formula & space group & method & result \\
\hline
tetragonal IrKP & P4/nmm, No. 129 & r2SCAN+rVV10 & principal component of the electric field gradient at the potassium site -1.37 ×10²¹ V/m²; quadrupole asymmetry parameter for potassium 0.00; magnitude of the K quadrupole coupling constant 2.00 MHz; maximum potassium nuclear quadrupole resonance (NQR) frequency 1.00 MHz; principal component of the electric field gradient at the phosphorus site -3.68 ×10²¹ V/m²; quadrupole asymmetry parameter for phosphorus 0.00 \\
monoclinic Sc₂Si₄Zr₃ & P2₁/c, No. 14 & DFT (r2SCAN) & principal component of the electric field gradient at the scandium site 1.61 ×10²¹ V/m²; quadrupole asymmetry parameter for scandium 0.93; magnitude of the Sc quadrupole coupling constant 8.59 MHz; maximum scandium nuclear quadrupole resonance (NQR) frequency 1.67 MHz \\
tetragonal Ba₂ClF₂I & P4mm, No. 99 & r2SCAN+rVV10 & principal component of the electric field gradient at the iodine site 1.32 ×10²¹ V/m²; quadrupole asymmetry parameter for iodine 0.00; magnitude of the I quadrupole coupling constant 21.9 MHz; maximum iodine nuclear quadrupole resonance (NQR) frequency 6.58 MHz; principal component of the electric field gradient at the chlorine site -2.66 ×10²¹ V/m²; quadrupole asymmetry parameter for chlorine 0.00 \\
hexagonal titanium aluminum carbide 312 & P6₃/mmc, No. 194 & DFT (r2SCAN) & principal component of the electric field gradient at the aluminum site -4.38 ×10²¹ V/m²; quadrupole asymmetry parameter for aluminum 0.00; magnitude of the Al quadrupole coupling constant 15.5 MHz; maximum aluminum nuclear quadrupole resonance (NQR) frequency 4.66 MHz; principal component of the electric field gradient at the carbon site 0.48 ×10²¹ V/m²; quadrupole asymmetry parameter for carbon 0.00 \\